Simulation summary

Within r2SCAN+rVV10, Sb2AsS2 in No. 12 is found to have a lattice constant a of 10.89 Å, a lattice constant b of 3.950 Å and a lattice constant c of 12.55 Å. Within r²SCAN, the point defect Ga_Ni in LaNiO2 in No. 123 (1 in 8) is found to have a lattice constant a of 3.955 Å, a lattice constant c of 3.383 Å, a mean distance from the doped site to its 4 nearest neighbours of 2.020 Å and a change in volume per atom of 0.722 %. The point defect Cr_Ni in L12 Ni3Fe (1 in 24) was studied in GGA-PBEsol (remark: doubtful), where its lattice constant a equals 3.492 Å, its mean distance from the doped site to its 12 nearest neighbours equals 2.474 Å and its change in volume per atom equals 0.267 %. Zr7C3N4 in No. 8 was studied in r²SCAN, where its lattice constant a equals 5.686 Å, its lattice constant b equals 3.283 Å and its lattice constant c equals 18.86 Å. Within HSE, Zr substituting for Sc in a sheet of ScSe2 (1 in 12) is found to have a lattice constant a of 3.867 Å, a lattice constant b of 7.073 Å, a height between the outermost atoms of 3.405 Å, a mean distance from the doped site to its 6 nearest neighbours of 2.705 Å and a change in area per atom of -0.539 %. Within r²SCAN, the point defect F_O in a sheet of H2P2ZrO6 (1 in 18) is found to have a lattice constant a of 5.534 Å, a height between the outermost atoms of 6.104 Å, a mean distance from the doped site to its nearest neighbour of 1.587 Å and a change in area per atom of 3.132 %. Ga2Al3AsSb4 in P1 was studied in r²SCAN, where its lattice constant a equals 4.290 Å, its lattice constant b equals 6.053 Å and its lattice constant c equals 11.35 Å. CaMg5Ga2 in No. 71 was studied in r²SCAN, where its lattice constant a equals 4.131 Å, its lattice constant b equals 8.395 Å, its lattice constant c equals 10.55 Å, its density equals 2.732 g/cm³, its mean distance to the nearest neighbour equals 2.819 Å and its shortest distance between two atoms equals 2.754 Å. ordered Ga0.6Al0.4P0.4As0.6 in No. 5 was studied in r²SCAN, where its lattice constant a equals 12.49 Å, its lattice constant b equals 5.588 Å and its lattice constant c equals 8.830 Å. The point defect Se_In in zincblende indium antimonide (1 in 16) was studied in r²SCAN, where its lattice constant a equals 6.580 Å, its mean distance from the doped site to its 4 nearest neighbours equals 2.875 Å and its change in volume per atom equals 1.041 %. Within r²SCAN, BeP2 (beryllium diphosphide) in No. 92 is found to have a lattice constant a of 4.800 Å and a lattice constant c of 17.11 Å. NiCu in R-3m was studied in r²SCAN, where its lattice constant a equals 2.488 Å and its lattice constant c equals 24.51 Å.